Calculated properties

Within r2SCAN, InRuMg (space group Amm2) ((001) biaxial strain, ε = -1.2%) is found to have an energy relative to the unstrained cell of 3.607 meV/atom and a mean in-plane stress, positive in tension of -2.912 GPa.
Within SevenNet-0 (machine-learned potential), Rh7Au (space group Fm-3m) (uniaxially strained by -2.4% along [110]) is found to have an energy relative to the unstrained cell of 5.427 meV/atom and a uniaxial stress, positive in tension of -5.234 GPa.
Mn5Fe (space group Cm) (+1.6% biaxial strain in the (100) plane) was studied in r2SCAN, where its energy relative to the unstrained cell equals 8.617 meV/atom.
Within GFN1-xTB (tight binding), Co6ZrSi6 (space group P6/mmm) (+3.38% shear, axes [1-100] and [0001]) is found to have an energy relative to the unstrained cell of 3.446 meV/atom and a shear stress of 2.580 GPa.
Within Tersoff (force field), GeSi7 (space group Cm) ((010) biaxial strain, ε = -0.8%) is found to have an energy relative to the unstrained cell of 1.633 meV/atom and a mean in-plane stress, positive in tension of -1.608 GPa.
Within Tersoff (force field), cubic GaN (uniaxial strain ∥ [110]: -2.4%, transverse dimensions constant) is found to have an energy relative to the unstrained cell of 7.458 meV/atom and a uniaxial stress, positive in tension of -8.855 GPa.
KNiO6I (space group P312) (+2.4% uniaxial strain along [0001], other dimensions held) was studied in LDA, where its energy relative to the unstrained cell equals 1.264 meV/atom and its uniaxial stress, positive in tension equals 1.371 GPa.
In2Te3 (space group Cmc21) ((001) biaxial strain, ε = +1%) was studied in PET-MAD-S 1.6+D3(BJ) (machine-learned potential), where its energy relative to the unstrained cell equals 1.131 meV/atom and its mean in-plane stress, positive in tension equals 0.513 GPa.
Within PBEsol, NbAs2 (space group C2/m) ((100) biaxial strain, ε = -2%) is found to have an energy relative to the unstrained cell of 12.43 meV/atom and a mean in-plane stress, positive in tension of -5.597 GPa.
Hf5Os4Co (space group P4/mmm) (+1.5% biaxial strain in the (001) plane) was studied in SevenNet-l3i5 (machine-learned potential), where its energy relative to the unstrained cell equals 4.225 meV/atom and its mean in-plane stress, positive in tension equals 2.669 GPa.
HgCu2GeSe3Te (space group Cm) (uniaxial strain ∥ [010]: +3.6%, transverse dimensions constant) was studied in PET-MAD-S 1.6 (machine-learned potential), where its energy relative to the unstrained cell equals 8.670 meV/atom and its uniaxial stress, positive in tension equals 3.040 GPa.
Within SevenNet-0 (machine-learned potential), Rh2O3(II)-type Fe2O3 ((100) biaxial strain, ε = -1.5%) is found to have an energy relative to the unstrained cell of 3.194 meV/atom and a mean in-plane stress, positive in tension of -3.258 GPa.
Within r2SCAN, a 2D form of Pt3S2Te2Se2 (in-plane ε_xx = ε_yy = -1%) is found to have an energy relative to the unstrained cell of 2.666 meV/atom and a mean in-plane stress, positive in tension of -1.051 N/m.
Within EAM (force field), PbTi5 (space group Cmmm) ((001) biaxial strain, ε = +1%) (remark: doubtful: it relaxed to a cell whose proportions differ from the given one's by over 8%) is found to have an energy relative to the unstrained cell of 0.861 meV/atom and a mean in-plane stress, positive in tension of 0.640 GPa.
Within r2SCAN+D3(BJ), TiSn3SSe7 (space group P3m1) (+0.75% biaxial strain in the (0001) plane) is found to have an energy relative to the unstrained cell of 1.195 meV/atom and a mean in-plane stress, positive in tension of 1.016 GPa.
Nb3Si2 (space group P4/mbm) (-3% biaxial (110) strain at constant perpendicular cell length) was studied in PET-OMat-S (machine-learned potential), where its energy relative to the unstrained cell equals 41.57 meV/atom and its mean in-plane stress, positive in tension equals -14.83 GPa.
CaZnSi (space group P63/mmc) (-2.25% biaxial strain in the (0001) plane) was studied in PET-OMAD-S (machine-learned potential), where its energy relative to the unstrained cell equals 9.552 meV/atom and its mean in-plane stress, positive in tension equals -3.359 GPa.
AlAs ((001) biaxial strain, ε = -2%) was studied in PBEsol, where its energy relative to the unstrained cell equals 6.504 meV/atom and its mean in-plane stress, positive in tension equals -2.292 GPa.
Within PET-MAD-S 1.6+D3(BJ) (machine-learned potential), sanmartinite (WZnO4) (+2% biaxial (010) strain at constant perpendicular cell length) is found to have an energy relative to the unstrained cell of 9.772 meV/atom and a mean in-plane stress, positive in tension of 6.883 GPa.
SnZnCu2S4 (space group I-4) (+2.4% biaxial (110) strain at constant perpendicular cell length) was studied in PBEsol, where its energy relative to the unstrained cell equals 11.64 meV/atom and its mean in-plane stress, positive in tension equals 3.949 GPa.
NiCr3 (space group Pm-3n) ((001) biaxial strain, ε = +1%) was studied in PET-OMat-S (machine-learned potential), where its energy relative to the unstrained cell equals 2.784 meV/atom and its mean in-plane stress, positive in tension equals 3.934 GPa.
Within PET-OMat-S (machine-learned potential), CdCaPH (space group P63mc) ((0001) biaxial strain, ε = +2%) is found to have an energy relative to the unstrained cell of 4.784 meV/atom and a mean in-plane stress, positive in tension of 1.940 GPa.
A 2D form of ReMoSe4 (+0.5% uniaxial strain along the shortest lattice vector) was studied in PET-OMat-S (machine-learned potential), where its energy relative to the unstrained cell equals 0.099 meV/atom and its uniaxial stress, positive in tension equals 0.246 N/m.
Within r2SCAN, Ti3Te4 (space group R-3) (-2% biaxial strain in the (0001) plane) is found to have an energy relative to the unstrained cell of 2.828 meV/atom and a mean in-plane stress, positive in tension of -0.795 GPa.
Within PET-OMat-S (machine-learned potential), Ni5GeSi (space group P4/mmm) ((110) biaxial strain, ε = -1%) is found to have an energy relative to the unstrained cell of 2.167 meV/atom and a mean in-plane stress, positive in tension of -2.952 GPa.
Ba2GeSe4 (space group P21/m) (+3% biaxial strain in the (100) plane, other dimensions held) was studied in r2SCAN (remark: doubtful), where its energy relative to the unstrained cell equals 10.60 meV/atom.
Within PET-OMat-S (machine-learned potential), Bi2Lu2Cs2S (space group I4/mmm) (uniaxially strained by +2.4% along [100]) is found to have an energy relative to the unstrained cell of 4.904 meV/atom and a uniaxial stress, positive in tension of 1.642 GPa.
Within EAM (force field), TaNi7 (space group Fm-3m) (-3% uniaxial strain along [110]) is found to have an energy relative to the unstrained cell of 9.067 meV/atom and a uniaxial stress, positive in tension of -8.800 GPa.
Cu3Co3Fe2 (space group P-4m2) (uniaxially strained by +2% along [110]) was studied in PET-OMat-S (machine-learned potential), where its energy relative to the unstrained cell equals 2.313 meV/atom and its uniaxial stress, positive in tension equals 3.133 GPa.
B7As3Sb4 (space group R3) ((0001) biaxial strain, ε = -2.4%) was studied in PBEsol (remark: doubtful: two programs disagree under PBEsol), where its energy relative to the unstrained cell equals 18.68 meV/atom.
Within r2SCAN, YSc3In2N6 (space group Amm2) (-3.6% biaxial strain in the (001) plane) is found to have an energy relative to the unstrained cell of 40.51 meV/atom and a mean in-plane stress, positive in tension of -14.43 GPa.
Within PET-MAD-S 1.6 (machine-learned potential), RaN2 (space group C2/c) ((010) biaxial strain, ε = +1.5%) is found to have an energy relative to the unstrained cell of 1.423 meV/atom and a mean in-plane stress, positive in tension of 0.763 GPa.